According to r2SCAN meta-GGA, an O atom (bonded to 2 Ga and 1 Zn; 3.10 Å from the defect) at an O vacancy holding one H (charge +1; as H on metal; the missing O was bonded to 3 In and 1 Ga; nearest metals Ga at 1.9 Å, In at 2.5 Å, In at 2.5 Å, In at 2.6 Å and Ga at 3.3 Å) in low-density amorphous InGaZnO₄ (5.53 g/cm³) (remark: not checked against measurements; a learned potential made the glass; without the cell's charged background, about 0.2 eV higher per unit of positive charge; with the core hole its sign may differ) has an initial-state O 1s binding-energy shift (relative to its element's mean in the defect-free film) of 0.12 eV and an initial-state O 1s binding-energy shift (relative to the same atom without the defect) of -0.04 eV.
According to r²SCAN ΔSCF on r²SCAN+rVV10 geometries, a C atom (in C5H14InO; bonded to H, O and 2 C) of reacted InMe2(OiPr) (turned into C5H14InO (with H from the slab, on O)) on α-cristobalite SiO₂ (101) with silanol number αOH = 4.9 nm⁻² (single silanols) (coverage = 0.61/nm2) (remark: its lab check passed, but had no case like this; other products may be lower) has a core-level C 1s binding energy (from the vacuum level of the adsorbate-free surface, calibrated to one measured line) of 292.73 eV.
According to ωB97M-V//r²SCAN+rVV10, the etch step (*Ge)2(*GeH)SiH + F2(g) → (*Ge)(*GeH)SiHF + *GeF (F2 breaking the Si-Ge back bond; Ge in place of three of the site's Si neighbours) on Si(100)-(2×1), with one H on each dimer atom (1.18 nm² cell) (remark: not checked against measurements) has a reaction energy (from the separated reactants to the product) of -6.34 eV.
According to optB88-vdW//rev-vdW-DF2, the CH₃C(O)₂CHC(CH₃)O/Ru(0001) adsorption system (remark: the same calculation in rev-vdW-DF2 missed its lab check) has a formation energy (against CH4(g), H2O(g) and H2(g)) of 3.96 eV.
At the r2SCAN meta-GGA level, a defect pair of an oxygen substitutional on nitrogen and a silicon-on-nitrogen antisite defect in β-Si₃N₄ [No. 176] (net charge 0, at the N lattice position having 3 Si atoms 1.73 to 1.74 Å away) shows a Bader charge of Si (one atom 1.0 Å from the defect's centre) of 0.92 e, a Bader charge of Si (one atom 1.3 Å from the defect's centre) of 1.68 e, a Bader charge of Si (one atom 2.2 Å from the defect's centre) of 1.82 e, a Bader charge of Si (one atom 2.3 Å from the defect's centre) of 3.04 e, a Bader charge of N (one atom 2.6 Å from the defect's centre) of -2.31 e and a Bader charge of N (one atom 2.7 Å from the defect's centre) of -2.31 e.
According to transition-state theory on r²SCAN+rVV10, MoO2Cl2 adsorbed on a full inhibitor layer of benzaldehyde (bound by benzaldehyde → C7H5O* + ½ H2; 2.0 per nm²) on Mo(110) (clean surface) (1.54 nm² supercell) (remark: not checked against measurements; with estimated vibrations) has a Arrhenius activation energy of molecular desorption (400 °C) of 2.62 eV, a log10 of the prefactor of molecular desorption in s⁻¹ (400 °C) of 18.2, a log10 of the rate constant of molecular desorption in s⁻¹ (250 °C) of -7.1, a log10 of the rate constant of molecular desorption in s⁻¹ (400 °C) of -1.4 and a log10 of the rate constant of molecular desorption in s⁻¹ (550 °C) of 2.1.
According to HSE06 hybrid DFT, C on Al's site next to a vacancy of Al in alpha-Al2O3 [R-3c] (charge +2, spin 2, about C1 symmetry, nucleus: Al with 6 O at 1.89 to 1.94 Å, part of the defect, 3.69 Å from the atom with the most spin) (remark: the ground state is unsure) has a quadrupole coupling eQVzz/h of ²⁷Al of 3.47 MHz, a field-gradient asymmetry η of 0.18 and a net spin on the atom (in its Voronoi cell) of 0.000 electrons.
At the rev-vdW-DF2 level, CH₃OH adspecies on the Si termination of NiSi₂(111) (remark: this method missed its lab check on binding energies) shows a harmonic free energy of adsorption at 10 Pa (200 °C) of 0.70 eV, a harmonic free energy of adsorption at 10 Pa (300 °C) of 0.93 eV and a harmonic free energy of adsorption at 10 Pa (400 °C) of 1.16 eV.
According to GGA-PBEsol, O at the Mo/TiN coincidence phase boundary, (110) plane of Mo against the Ti-terminated (111) plane of TiN (A = 0.98 nm² per solute, coincidence lattice of 14:13 surface meshes, azimuthal rotation 0.8°, TiN strained by 0.2% and -2.7%) (remark: the same calculation in r2SCAN missed its lab check; an idealized interface, with no sites tried inside the TiN) has a Rice-Wang change in the work of separation per solute atom (negative if embrittling) (solute on the Mo fracture surface) of -0.92 eV.
At the scalar-relativistic PBE0 level, an isolated pair of neutral Na and Pd atoms (lowest electronic state found, head-on collision, by centre-of-mass energy) (remark: not checked against measurements) shows a distance of closest approach (at 1000 eV) of 0.4979 Å and a distance of closest approach (at 3000 eV) of 0.3292 Å.
At the HSE06 hybrid DFT level, interstitial hydrogen in amorphous indium gallium zinc oxide (In:Ga:Zn = 2:1:2) (161-atom supercell, sample 7, EF at the CBM, referenced to ½H₂) (remark: a learned potential made the glass; the activation energy is too high, to judge by measurements) shows a lowest formation energy plus long-range migration barrier (charge +1) of 0.05 eV.
At the HSE06 ΔSCF on r²SCAN+rVV10 geometries level, a Mo atom (in F5Mo; bonded to 5 F, and to 2 O of the surface) of the adsorbed product of the step O-H* + MoF6 → O-MoF5* + HF on hydroxylated monoclinic HfO2(-111), with 2.3 terminal OH and 2.3 bridging OH per nm² (coverage 0.76 per nm²) (remark: its lab check passed, but had no case like this; its calibration, in a metal, may not carry over; the product may have lower forms; less sure, as electrons probably drifted into a level that the hole pulls down; functionals disagree widely; less sure for a transition metal in a compound) shows a core-level Mo 3d5/2 binding energy (from the vacuum level of the adsorbate-free surface, calibrated to one measured line) of 240.07 eV.